At the PET-OMat-S (machine-learned potential) level, Ti5Nb2NiSi8 (Pm) shows a ΔH_f of -0.61 eV atom⁻¹.
At the MACE-MPA-0 (machine-learned potential) level, Mg2CdHgTe4 (Cm) ((001) biaxial strain, ε = +1.5%) shows an elastic strain energy of 2.276 meV atom⁻¹ and a direction-averaged in-plane stress σ_ip (positive for tension) of 0.681 GPa.